DFT results

compound & space group & case & method & remark & result \\
\hline
PtCuAl & - & (110) film, about 8 Å thick, with Co for the outermost Cu & HISS & - & calculated band gap 0.00 eV \\
TaNbN2 & P321 & As substituting for N (next to 2 Nb and 3 Ta), 1 in 18 & PET-MAD-S 1.6 (machine-learned potential) & - & ΔE_sub 5.18 eV \\
Mg4 Zn3(0001) surface & P6_3/m, No. 176 & 11.5 Å film & optPBE-vdW & - & average DOS within approximately ±0.2 eV of the Fermi level 0.416 states/eV per atom \\
Ni4 Zn1(110) surface & I4/m, No. 87 & 3.9 Å film & r²SCAN & - & workfunction 4.29 eV \\
dicadmium stannate & Pbam, No. 55 & Ge atom occupying a Cd lattice site (GeCd), 1 in 8 & TASK & - & calculated maximum gap around the Fermi energy 1.251 eV; calculated ε(lowest unoccupied) − ε(highest occupied) 1.251 eV \\
Ag3 Al2 Cu1(110) surface & P4mm, No. 99 & 6.4 Å film & r²SCAN & - & surface energy per unit area 1.08 J m-2 \\
As1 Cu1 Mg1(11-20) surface & P3m1, No. 156 & 4.1 Å film & LDA & - & ionisation energy 4.90 eV \\
MoIrSi & Pnma & Al substituting for Si, 1 in 8 & GGA-PBEsol & - & average DOS within approximately ±0.4 eV of the Fermi level 0.728 states/eV per atom \\
As2 B1 Ga2 Sb1 & Imm2, No. 44 & - & HSE & - & unit cell dimension a 3.895 Å; length of lattice vector b 11.63 Å; lattice parameter c 5.593 Å; ρ 5.532 g cm⁻³; mean NN distance 2.246 Å; shortest interatomic distance 2.084 Å \\
As1 Hf2 Si1 Te2 & P-4m2, No. 115 & two-dimensional (2D) nanosheet, 1 layer & GGA-PBEsol & - & workfunction 4.71 eV \\
Sc2Se2Te & Immm & (100) surface, 3.9 Å film & HSE & - & calculated band gap 2.02 eV \\
Ge2 S3 Sb1 & P-1, No. 2 & Se atom occupying a Sb lattice site (SeSb), 1 in 6 & LDA & doubtful: it includes the strain energy of another functional's geometry & ΔE_sub 0.64 eV \\